formula & symmetry & case & theory & remark & result \\
\hline
(110)-oriented In$_{0.5}$Ga$_{0.5}$As with a clean surface & - & etch step *AsH2 + *AsH → *As + AsH3(g) (AsH3 forming from AsH2 and a neighbouring AsH; once the site has reacted with 3 HF), 1.46 nm² cell & r2SCAN+rVV10 & the alloy is an ordered stand-in; the saddle covers only a later part of the step & Bader charge of the reacting In at the TS 1.00 e; Bader charge of the reacting Ga at the TS 1.05 e; Bader charge of the reacting H at the TS 0.04 e \\
Al/Nb co-doped tetragonal HfO$_2$ (P42/nmc) with 3.12% Al and 3.12% Nb on the cation sites & - & stress-free, one quasi-random Hf30AlNbO64 cell & LDA & not checked against measurements & min(a$_{pc}$, b$_{pc}$, c$_{pc}$) 4.994 Å; second-longest pseudocubic lattice parameter 4.997 Å; longest pseudocubic lattice constant 5.105 Å \\
a-InGaZnO (In:Ga:Zn = 4:2:3) & - & O atom (bonded to 4 In at 2.16 to 2.39 Å), defect-free, quenched sample 6 & r2SCAN with semicore states & such values missed their lab check; a learned potential made the glass & C_Q (e²qQ/h) of ¹⁷O 2.18 MHz \\
InGaZnO$_4$ (amorphous, quench rate = 3 K/ps) & - & H atom (neighbours Zn at 1.64 Å (which has 3 O), In at 2.06 Å (4 O); nearest O at 2.71 and 2.75 Å) at an O vacancy holding one H (charge +1; as H on metal; the missing O was bonded to 1 In, 1 Ga and 2 Zn; nearest metals Zn at 1.8 Å, In at 2.2 Å, Zn at 2.3 Å, Zn at 3.0 Å and Ga at 3.1 Å) & r²SCAN & such values missed their lab check, which had only other elements; a learned potential made the glass & ²H C_Q 0.050 MHz; quadrupolar asymmetry 0.51 \\
N$_2$ adsorbed on the clean m-ZrO$_2$($\bar{1}$11) surface & - & coverage 0.75 per nm², intact & rev-vdW-DF2//r2SCAN+rVV10 & - & adsorbate binding energy E$_b$ (more negative = stronger binding) -0.30 eV \\
organosilicate glass (SiCOH) with CH2 as a quarter of its bridges (modelled as Si32C16O48H32) & - & one He atom & transition-state theory on r2SCAN on r2SCAN+rVV10 geometries & not checked against measurements; the glass is a bond-switching model; uncertain by an order of magnitude or more; a real film may be far more permeable & 5-cell median of log₁₀ permeability at 25 °C in the dilute limit, with permeability in mol·m/(m²·s·Pa) -17.0; 5-cell median of log₁₀ permeability at 200 °C in the dilute limit, with permeability in mol·m/(m²·s·Pa) -15.4; 5-cell median of log₁₀ permeability at 400 °C in the dilute limit, with permeability in mol·m/(m²·s·Pa) -14.5 \\
YNiGa2 & Cmcm & r2SCAN structure, axes a < c < b & PBEsol + Boltzmann transport with a constant mean free path & not checked against measurements & transverse ordinary magnetoresistance Δρ/ρ$_0$ (three-axis mean, B × mean free path = 100 T·nm) 0.98 %; transverse ordinary magnetoresistance Δρ/ρ$_0$ (three-axis mean, B × mean free path = 1000 T·nm) 24 %; three-axis-averaged longitudinal orbital magnetoresistance at Bλ = 100 T·nm 0.27 %; three-axis-averaged longitudinal orbital magnetoresistance at Bλ = 1000 T·nm 7.2 % \\
polar orthorhombic (Pca21) ZrO2 with uncompensated vacancies on 6.25% of the O sites & - & stress-free, Zr32O60 cell, uniform polarization reversal through the tetragonal structure & r2SCAN+rVV10 & not checked against measurements; probably an upper bound & ferroelectric switching barrier 43.0 meV per formula unit \\
Ru(0001) with a quarter monolayer of atomic oxygen adsorbed at hcp hollows in a (2×2) arrangement & - & surface Ru atom (bonded to 9 Ru, and to Cl of the adsorbate; 1.2 Å below the adsorbate-free surface's top heavy atom) beside intact adsorbed SiCl2, coverage 0.99 per nm² & r2SCAN on r2SCAN+rVV10 geometries & a bond of the surface opens & Bader atomic charge q(Ru) in the electronic ground state 0.11 e; final-state Bader charge of Ru, including the core-hole charge -0.18 e \\
the gas-phase reaction Zn(acac)2(NHMe2) → Zn(acac)2 + HNMe2 & - & acac: acetylacetonato & a collision-limit estimate on ωB97M(2)//PBE0-D3(BJ) & not checked against measurements & maximum possible log10 k∞ at 200 °C, k∞ in s⁻¹ 11.7; maximum possible log10 k∞ at 300 °C, k∞ in s⁻¹ 12.8 \\
HfSiO4 & I41/amd & B on Si's site, charge -1, atom: Si with 4 O at 1.62 to 1.63 Å, 3.6 Å from the defect & r²SCAN & - & ground-state q$_{Bader}$(Si) 3.19 e; shift in the QTAIM atomic charge of Si from its value in the defect-free crystal 0.00 e \\
gaseous RhMeCl2 & - & name: dichloro(methyl)rhodium & CCSD(T)//ωB97X-D3(BJ) & not checked against measurements & anion VDE 3.52 eV \\
SiH$_4$ on Ge(100)-(2×1) where every dimer carries one OH on one atom and one H on the other, the OH always on the same side of the row & - & coverage 0.78 per nm², intact & r2SCAN+rVV10 & - & shortest adsorbate-surface Si(ads)···O(surf) contact (non-bonded) 2.93 Å; largest change in d(Si–H) from the free to the adsorbed molecule 0.005 Å \\
hydrogen adatom on the clean IrO$_2$ (110) surface & - & coverage 0.83 per nm² & rev-vdW-DF2 & the thin slab distorts & shortest adsorbate–surface H–O distance 0.98 Å \\
perovskite SrTiO3 with 1 La for Sr and 1 Al for Ti in 4 formula units & - & lowest arrangement found, (001) film at +1% biaxial strain, space group P1, pseudocubic axes a ≤ b & LDA & not checked against measurements; for one orientation of the dopants; the cell is polar, so this may be a frozen ferroelectric's response; omits the quantum motion that keeps real SrTiO3 non-polar; includes local shifts around the defects & ionic polarisation using formal charges 3.3 μC/cm2 \\
isolated system of one neutral zirconium atom and one neutral xenon atom & - & lowest electronic state found & scalar-relativistic r2SCAN & - & highest occupied molecular orbital energy at a separation of 0.8 Å -3.52 eV; highest occupied molecular orbital energy at a separation of 0.9 Å -3.50 eV; highest occupied molecular orbital energy at a separation of 1 Å -3.30 eV; highest occupied molecular orbital energy at a separation of 1.1 Å -3.40 eV; highest occupied molecular orbital energy at a separation of 1.2 Å -3.70 eV; highest occupied molecular orbital energy at a separation of 1.3 Å -3.57 eV \\
interstitial O$_2$ molecule in 4:1:1 amorphous In-Ga-Zn oxide (ratio In:Ga:Zn) & - & mean over sites beside voids & HISS & a learned potential made the glass; not checked against measurements, and a related check on crystals missed & E$_{CBM}$ - E(0/2-) 0.94 eV; E$_{CBM}$ - E(0/-) 1.10 eV; E$_{CBM}$ - E(-/2-) 0.78 eV \\
β-Si$_3$N$_4$ & - & nitrogen-on-silicon antisite, charge 0, spin 1/2, about C1 symmetry, nucleus: N with 3 N at 1.41 to 1.44 Å, part of the defect and with the most spin & r2SCAN on HSE06 geometries & - & quadrupolar coupling constant C$_Q$ for nitrogen-14 -5.84 MHz; site spin magnetisation (Voronoi-cell integration) 0.437 electrons \\
gas-phase dissociative electron attachment e⁻ + Sn(acac)2 → Sn(acac) + acac⁻ & - & acac: acetylacetonato & ωB97M-V//ωB97X-D3(BJ) & not checked against measurements & 0 K thermochemical limit for the reaction 0.92 eV \\
gaseous Si(CF3)(NMe2)3 & - & - & PBE0-D3(BJ) & - & molecular dipole 3.16 D; energy of the highest-lying occupied molecular orbital -6.42 eV; calculated HOMO–LUMO gap 6.09 eV; zero point energy 691.9 kJ/mol; S° at T = 298 K 584 J/(mol K); harmonic frequency of the strongest IR band 2992 cm⁻¹ \\
gas-phase reaction TiCl3(NEtMe) → TiCl2(NEtMe) + Cl & - & - & CCSD(T)//PBE0-D3(BJ) & - & BDE at 298 K 409.1 kJ/mol \\
gas-phase silylation MoH2Cp2 + SiH4 → MoH(SiH3)Cp2 + H2 & - & - & ωB97M-V//ωB97X-D3(BJ) & - & Eckart tunneling correction factor for the highest transition state at 100 °C 2.2; Eckart tunneling correction factor for the highest transition state at 200 °C 1.6; Eckart tunneling correction factor for the highest transition state at 300 °C 1.4; Eckart tunneling correction factor for the highest transition state at 400 °C 1.2 \\
Cl in place of one Ti atom 2.2 Å below the TiN(100) surface & - & Cl relaxes off the site & RPBE on rescaled rev-vdW-DF2 geometries & the same calculation in rev-vdW-DF2 missed its lab check on pure metals; metastable, as the impurity lies over 1 eV lower away from the site & E$_{sub}$ (Cl from HCl(g) − ½H$_2$(g), Ti to Ti(s)) 9.54 eV \\
C$_5$H$_7$O$_2$⁻ binding to [Ga(H$_2$O)$_6$]³⁺ in water to give [Ga(C$_5$H$_7$O$_2$)(H$_2$O)$_4$]²⁺ with release of 2 H$_2$O & - & ligand, in any protonation state: acetylacetonate & ωB97M-V/C-PCM//B3LYP-D4 with no outer waters & the same calculation in ωB97M-V/SMD missed its lab check & log10 of the stability constant at 25 °C 34.4 \\